Computed values

Crystal  Space group  Case  Theory  Remark  Result
2H-CuScO2  P63/mmc  Co on Sc's site  r²SCAN with HSE06 band edges  -  (0/-) level relative to the valence band maximum 1.23 eV; (0/-) level's depth below the conduction band minimum 2.43 eV; (-/2-) level relative to the valence band maximum 3.43 eV; (-/2-) level's depth below the conduction band minimum 0.23 eV
ZrMo2O8  C2/m, no. 12  H at an interstitial site  DD-RSH-CAM  further charges may be stable  (+/0) level relative to the valence band maximum 4.31 eV; (+/0) level's depth below the conduction band minimum 1.60 eV; (0/-) level relative to the valence band maximum 4.93 eV; (0/-) level's depth below the conduction band minimum 0.98 eV
ordered CdTe0.25Se0.75  R3m, no. 160  Cd monovacancy, Wyckoff position 3a (0, 0, 0)  r²SCAN+rVV10 with HSE06 band edges  further charges may be stable  (-/2-) level relative to the valence band maximum 0.61 eV; (-/2-) level's depth below the conduction band minimum 0.30 eV
A-type Y2O3  P-3m1, no. 164  O monovacancy, Wyckoff position 1a (0, 0, 0)  HSE06  further charges may be stable  (2+/0) level relative to the valence band maximum 4.39 eV; (2+/0) level's depth below the conduction band minimum 1.36 eV
NdCuS2  P2_1/c, no. 14  S monovacancy, crystallographic site 4e, x/a = 0.41, y/b = 0.12, z/c = 0.72  r²SCAN with HSE06 band edges  4f levels left out  (2+/0) level relative to the valence band maximum 1.02 eV; (2+/0) level's depth below the conduction band minimum 1.05 eV; (0/-) level relative to the valence band maximum 1.90 eV; (0/-) level's depth below the conduction band minimum 0.17 eV; (-/2-) level relative to the valence band maximum 2.00 eV; (-/2-) level's depth below the conduction band minimum 0.06 eV
Zn2As2O7  C2/c  As vacancy, site 8f at 0.1 0.0 0.31  HSE06  -  (-/2-) level relative to the valence band maximum 3.02 eV; (-/2-) level's depth below the conduction band minimum 1.17 eV
NbOF3  Cmcm, no. 63  Nb interstitial  DD-RSH-CAM  -  (5+/4+) level relative to the valence band maximum 4.33 eV; (5+/4+) level's depth below the conduction band minimum 1.53 eV; (4+/3+) level relative to the valence band maximum 5.20 eV; (4+/3+) level's depth below the conduction band minimum 0.65 eV
BaIn2Se4  Fddd  interstitial H  r²SCAN+rVV10 with HSE06 band edges  -  (+/-) level relative to the valence band maximum 1.66 eV; (+/-) level's depth below the conduction band minimum 1.01 eV